DFT (r2SCAN) gives Zn on the Si site in beta-Si3N4 (μ_tot(q = 0) = 2 μB, μ_tot(q = -1) = 1 μB) (remark: such values missed their lab check) an effective vibrational energy ħΩ of the charge 0 state along the 0/-1 configuration coordinate of 54 meV, a relaxation energy in charge state -1, from the equilibrium geometry of charge state 0 of 0.32 eV, a Huang–Rhys factor on the q = -1 potential energy surface, starting from the q = 0 structure of 3.2, an effective vibrational energy ħΩ of the charge -1 state along the 0/-1 configuration coordinate of 70 meV and a FWHM at 0 K of the luminescence from electron capture by a centre of charge 0 of 0.45 eV.
DD-r²SCAN gives Co on Hf's site in monoclinic HfO2 in P21/c (net spin 3 μB at charge +2 and 2 μB at charge +1, in a metastable form at charge +2) (remark: the same atoms are lower as another defect; the spin is unsure; such values missed their lab check) an effective vibrational energy ħΩ of the charge +2 state along the +2/+1 configuration coordinate of 26 meV, a relaxation energy in charge state +1, from the equilibrium geometry of charge state +2 of 1.34 eV, a Huang–Rhys factor on the q = +1 potential energy surface, starting from the q = +2 structure of 41, an effective vibrational energy ħΩ of the charge +1 state along the +2/+1 configuration coordinate of 28 meV and a FWHM at 0 K of the luminescence from electron capture by a centre of charge +2 of 0.54 eV.
hybrid DFT (HSE06) gives B on the Si site in low quartz (SiO2) (spin state with total moment 2 μB for defect charge +1 and 1 μB for defect charge 0, metastable form of the defect at charge 0) (remark: the same atoms are lower as another defect; such values missed their lab check) an effective vibrational energy ħΩ of the charge +1 state along the +1/0 configuration coordinate of 29 meV, a relaxation energy in charge state 0, from the equilibrium geometry of charge state +1 of 1.27 eV, a Huang–Rhys factor on the q = 0 potential energy surface, starting from the q = +1 structure of 30 and an effective vibrational energy ħΩ of the charge 0 state along the +1/0 configuration coordinate of 35 meV.
DFT (r2SCAN) gives a defect pair of Si on the Ga site and a missing N atom in GaN (spin state with total moment 1 μB for defect charge +3 and 0 μB for defect charge +2, metastable form of the defect at charge +3) (remark: one charge is never the lowest (negative U); the pair isn't bound at some charges; one charge would lose its carrier to a band; such values missed their lab check) an effective vibrational energy ħΩ of the charge +3 state along the +3/+2 configuration coordinate of 24 meV, a relaxation energy in charge state +2, from the equilibrium geometry of charge state +3 of 0.85 eV, a Huang–Rhys factor on the q = +2 potential energy surface, starting from the q = +3 structure of 27, an effective vibrational energy ħΩ of the charge +2 state along the +3/+2 configuration coordinate of 28 meV and a FWHM at 0 K of the luminescence from electron capture by a centre of charge +3 of 0.42 eV.
HISS gives a F interstitial in monoclinic ZrO2 in P21/c (spin state with total moment 2 μB for defect charge +1 and 1 μB for defect charge 0, metastable form of the defect at charge 0) (remark: the same atoms are lower as another defect; such values missed their lab check) an effective vibrational energy ħΩ of the charge +1 state along the +1/0 configuration coordinate of 34 meV, a relaxation energy in charge state 0, from the equilibrium geometry of charge state +1 of 1.72 eV, a Huang–Rhys factor on the q = 0 potential energy surface, starting from the q = +1 structure of 43, an effective vibrational energy ħΩ of the charge 0 state along the +1/0 configuration coordinate of 36 meV and a FWHM at 0 K of the luminescence from electron capture by a centre of charge +1 of 0.64 eV.